Simulation summary

At the DFT (LDA) level, t-HfO2:Mg (P42/nmc) with 3.12% Mg on the cation sublattice and 1.56% charge-compensating V_O on the O sublattice (coherent with the (001) plane of the polar phase at 0% biaxial strain, in its own most stable orientation, one SQS supercell (Hf31MgO63)) (remark: not checked against measurements; the tetragonal cell is distorted, and is tetragonal only on average) shows a mean optical dielectric constant of 5.08. According to DFT-HSE06, Hf0.5Zr0.5O2 (polar orthorhombic Pca2₁) doped with Mg on 6.25% of the cation sublattice and charge-balanced by vacancies on 3.12% of O sites (0 GPa, Hf15Zr15Mg2O62 quasirandom supercell, single configuration) (remark: not checked against measurements) has a mean optical dielectric constant of 4.42. According to DFT-PBEsol, monoclinic (P21/c) ZrO2 with Se on 1.56% of the anion sites (σ = 0, Zr32O63Se supercell) (remark: not checked against measurements) has a mean optical dielectric constant of 5.51. At the DFT-r2SCAN level, monoclinic ZrO2, space group P21/c, doped with chromium (6.25% of cation sites) and containing 1.56% compensating oxygen vacancies (0 GPa, Zr30Cr2O63 quasirandom supercell, single configuration) (remark: not checked against measurements) shows a mean optical dielectric constant of 4.86. At the DFT-PBEsol level, Hf0.5Zr0.5O2 (polar orthorhombic Pca2₁) doped with Ba on 3.12% of the cation sublattice and charge-balanced by vacancies on 1.56% of O sites (0 GPa, Zr16Hf15BaO63 quasirandom supercell, single configuration) (remark: not checked against measurements) shows a mean optical dielectric constant of 5.31. According to DFT-PBEsol, t-Hf0.5Zr0.5O2:Y (P42/nmc) with 6.25% Y on the cation sublattice and 1.56% charge-compensating V_O on the O sublattice (coherent with the (001) plane of the polar phase at -3% biaxial strain, in its own most stable orientation, one SQS supercell (Hf15Zr15Y2O63)) (remark: not checked against measurements) has a mean optical dielectric constant of 5.32. At the r2SCAN+rVV10 level, tetragonal (P42/nmc) Hf0.5Zr0.5O2 with Y on 12.5% of the cation sites and compensating vacancies on 3.12% of the O sites (clamped to the polar phase's (001) plane at -2% biaxial strain, in its own lowest orientation, one quasi-random Hf14Zr14Y4O62 cell) (remark: not checked against measurements) shows a mean optical dielectric constant of 4.79. According to DFT-PBEsol, monoclinic ZrO2, space group P21/c, doped with magnesium (6.25% of cation sites) and containing 3.12% compensating oxygen vacancies (0 GPa, Zr30Mg2O62 quasirandom supercell, single configuration) (remark: not checked against measurements) has a mean optical dielectric constant of 5.13. According to r2SCAN+rVV10, tetragonal (P42/nmc) HfO2 with Zr on 75% of the cation sites, with the dopants filling adjacent cation planes in turn, normal to the polar phase's c axis (stress-free, Zr24Hf8O64 cell) (remark: not checked against measurements) has a mean optical dielectric constant of 5.02. At the r2SCAN+rVV10 level, tetragonal (P42/nmc) HfO2 doped with 6.25 at.% Sn (cation basis) (coherent with the (111) plane of the polar phase at -2% biaxial strain, in its own most stable orientation, one SQS supercell (Hf30Sn2O64)) (remark: not checked against measurements; the tetragonal cell is distorted, and is tetragonal only on average) shows a mean optical dielectric constant of 4.62. According to DFT-r2SCAN, monoclinic (P21/c) ZrO2 with Al on 6.25% of the cation sites, Ce on 3.12% of the cation sites and compensating vacancies on 1.56% of the O sites (stress-free, one quasi-random Zr29Al2CeO63 cell) (remark: not checked against measurements) has a mean optical dielectric constant of 4.83. According to DFT-r2SCAN, In+Ta co-substituted ZrO2 with the tetragonal P42/nmc structure (cation-site fractions: 12.5% In, 12.5% Ta) (0 GPa, Zr24In4Ta4O64 quasirandom supercell, single configuration) (remark: not checked against measurements; the tetragonal cell is distorted, and is tetragonal only on average) has a mean optical dielectric constant of 4.97. According to DFT-r2SCAN, tetragonal HfO2 in P42/nmc with Al at 12.5% and Ce at 6.25% of the cation sites and O vacancies at 3.12% of the O sites for charge neutrality (0 GPa, Hf26Al4Ce2O62 quasirandom supercell, single configuration) (remark: not checked against measurements; the tetragonal cell is distorted, and is tetragonal only on average) has a mean optical dielectric constant of 4.61. According to DFT-PBEsol, ZrO2 (tetragonal, P42/nmc) with [Al] = 12.5% of cation sites, compensating [V_O] = 3.12% of O sites and the dopants filling consecutive cation planes normal to the FE-phase b axis one by one (σ = 0, Zr28Al4O62 supercell) (remark: not checked against measurements) has a mean optical dielectric constant of 5.30. According to DFT-r2SCAN, t-Hf0.5Zr0.5O2:Mn (P42/nmc) with 6.25% Mn on the cation sublattice and 3.12% charge-compensating V_O on the O sublattice (0 GPa, Hf15Zr15Mn2O62 quasirandom supercell, single configuration) (remark: not checked against measurements) has a mean optical dielectric constant of 4.86. At the DFT (LDA) level, In+Ta co-substituted Hf0.5Zr0.5O2 with the tetragonal P42/nmc structure (cation-site fractions: 6.25% In, 6.25% Ta) (0 GPa, Hf14Zr14In2Ta2O64 quasirandom supercell, single configuration) (remark: not checked against measurements) shows a mean optical dielectric constant of 5.41. At the DFT-PBEsol level, HfO2 (polar orthorhombic Pca2₁) doped with Ca on 9.38% of the cation sublattice and charge-balanced by vacancies on 4.69% of O sites (0 GPa, Hf29Ca3O61 quasirandom supercell, single configuration) (remark: not checked against measurements; the polar phase is strongly distorted; a more distorted form of the stress-free polar phase is lower) shows a mean optical dielectric constant of 4.92. According to DFT-r2SCAN, polar orthorhombic (Pca21) ZrO2 with Gd on 6.25% of the cation sites, Sc on 6.25% of the cation sites and compensating vacancies on 3.12% of the O sites (stress-free, one quasi-random Zr28Gd2Sc2O62 cell) (remark: not checked against measurements; a more distorted form of the stress-free polar phase is lower) has a mean optical dielectric constant of 4.90. According to DFT-r2SCAN, t-ZrO2:Ga (P42/nmc) with 6.25% Ga on the cation sublattice and 1.56% charge-compensating V_O on the O sublattice (0 GPa, Zr30Ga2O63 quasirandom supercell, single configuration) (remark: not checked against measurements) has a mean optical dielectric constant of 5.00. According to DFT-PBEsol, V,N-codoped polar orthorhombic Hf0.5Zr0.5O2 (Pca2₁) with V on 6.25% of cation sites and N on 3.12% of anion sites (0 GPa, Hf15Zr15V2O62N2 quasirandom supercell, single configuration) (remark: not checked against measurements) has a mean optical dielectric constant of 5.57. According to DFT-PBEsol, the tetragonal P42/nmc phase of HfO2 with 1.56% of the O sublattice left vacant without charge compensation (in its most stable orientation for a coherent match to the (001) plane of the polar polymorph under 0% biaxial strain, Hf32O63 supercell) (remark: not checked against measurements) has a mean optical dielectric constant of 5.33. At the r2SCAN+rVV10 level, t-ZrO2:Al (P42/nmc) with 18.8% Al on the cation sublattice and 4.69% charge-compensating V_O on the O sublattice (0 GPa, Zr26Al6O61 quasirandom supercell, single configuration) (remark: not checked against measurements; the tetragonal cell is distorted, and is tetragonal only on average) shows a mean optical dielectric constant of 4.66. According to DFT-r2SCAN, tetragonal ZrO2 in P42/nmc with Ga at 6.25% and Sc at 6.25% of the cation sites and O vacancies at 3.12% of the O sites for charge neutrality (0 GPa, Zr28Ga2Sc2O62 quasirandom supercell, single configuration) (remark: not checked against measurements) has a mean optical dielectric constant of 4.98. At the DFT-PBEsol level, monoclinic (P21/c) HfO2 with Ti on 9.38% of the cation sites (stress-free, one quasi-random Hf29Ti3O64 cell) (remark: not checked against measurements) shows a mean optical dielectric constant of 5.16. According to r2SCAN+rVV10, 3.12 cat.% Ca-doped tetragonal ZrO2 (P42/nmc) with 1.56% compensating plus 3.12% uncompensated vacancies on the O sites (0 GPa, Zr31CaO61 quasirandom supercell, single configuration) (remark: not checked against measurements) has a mean optical dielectric constant of 5.50. At the DFT-HSE06 level, Ta,N-codoped polar orthorhombic Hf0.5Zr0.5O2 (Pca2₁) with Ta on 6.25% of cation sites and N on 3.12% of anion sites (0 GPa, Hf15Zr15Ta2O62N2 quasirandom supercell, single configuration) (remark: not checked against measurements) shows a mean optical dielectric constant of 4.70. At the DFT-HSE06 level, t-ZrO2:Li (P42/nmc) with 6.25% Li on the cation sublattice and 4.69% charge-compensating V_O on the O sublattice (0 GPa, Zr30Li2O61 quasirandom supercell, single configuration) (remark: not checked against measurements; the tetragonal cell is distorted, and is tetragonal only on average) shows a mean optical dielectric constant of 4.54. At the DFT-PBEsol level, (In, Nb) co-doped monoclinic HfO2 (P21/c) with 12.5% In and 12.5% Nb on the cation sites (0 GPa, Hf24In4Nb4O64 quasirandom supercell, single configuration) (remark: not checked against measurements) shows a mean optical dielectric constant of 5.20. At the DFT (LDA) level, t-HfO2:Ga (P42/nmc) with 18.8% Ga on the cation sublattice and 4.69% charge-compensating V_O on the O sublattice (0 GPa, Hf26Ga6O61 quasirandom supercell, single configuration) (remark: not checked against measurements; the tetragonal cell is distorted, and is tetragonal only on average) shows a mean optical dielectric constant of 4.91. According to DFT (LDA), Hf0.5Zr0.5O2 with the monoclinic P21/c structure and 12.5% cationic substitution by Te (0 GPa, Hf14Zr14Te4O64 quasirandom supercell, single configuration) (remark: not checked against measurements) has a mean optical dielectric constant of 5.45. According to DFT-PBEsol, t-ZrO2:Gd (P42/nmc) with 18.8% Gd on the cation sublattice and 4.69% charge-compensating V_O on the O sublattice (0 GPa, Zr26Gd6O61 quasirandom supercell, single configuration) (remark: not checked against measurements; the tetragonal cell is distorted, and is tetragonal only on average; nearer to cubic than to tetragonal) has a mean optical dielectric constant of 5.34. According to DFT-r2SCAN, polar orthorhombic (Pca21) ZrO2 with Sc on 3.12% of the cation sites and Cl on 1.56% of the anion sites (stress-free, one quasi-random Zr31ScO63Cl cell) (remark: not checked against measurements) has a mean optical dielectric constant of 5.05.